{"formula": "Ge4Se3S", "sg": "P-1", "case": "Zr_Ge, ordered alloy, Wyckoff 2i, site coordination 1 S + 2 Se, d_avg = 2.53 Å", "xc": "r²SCAN+rVV10 with HSE06 band edges", "remark": "a lower state may be missing; such peaks were too low in GaN", "free-to-bound emission peak (radiative electron capture, initial q = +2) [eV]": 0.72}
{"formula": "A-type La2O3", "case": "Ce_La", "xc": "r²SCAN with HSE06 band edges", "remark": "such peaks were too low in GaN; not checked against measurements", "vertical emission energy for radiative hole capture by the 0 state [eV]": 2.12}
{"formula": "tetragonal ZrO2", "case": "Al_Zr", "xc": "r²SCAN with HSE06 band edges", "remark": "such peaks were too low in GaN; this method missed its lab check on levels", "free-to-bound emission peak (radiative electron capture, initial q = 0) [eV]": 2.91}
{"formula": "3C-SiC", "sg": "F-43m", "case": "Ru on Si's site", "xc": "r²SCAN with HSE06 band edges", "remark": "such peaks were too low in GaN", "free-to-bound emission peak (radiative electron capture, initial q = +1) [eV]": 0.96}
{"formula": "HfO2", "sg": "Pca2_1", "case": "Zr_Hf", "xc": "r²SCAN with HSE06 band edges", "remark": "the carriers may be the host's own; a charge may not be stable; such peaks were too low in GaN", "vertical emission energy for radiative hole capture by the -4 state [eV]": 4.61}
{"formula": "tetragonal GeO2", "case": "Cr_i", "xc": "r²SCAN with HSE06 band edges", "remark": "a lower state may be missing; an unsure finite-size correction; such peaks were too low in GaN", "vertical emission energy for radiative hole capture by the +2 state [eV]": 1.08}
{"formula": "GaN", "case": "C_N", "xc": "r²SCAN with HSE06 band edges", "remark": "such peaks were too low in GaN; this method missed its lab check on levels", "free-to-bound emission peak (radiative electron capture, initial q = 0) [eV]": 1.80}
{"formula": "zircon (ZrSiO4)", "case": "W_i", "xc": "r²SCAN with HSE06 band edges", "remark": "a lower state may be missing; an unsure finite-size correction; such peaks were too low in GaN", "free-to-bound emission peak (radiative electron capture, initial q = +5) [eV]": 2.77}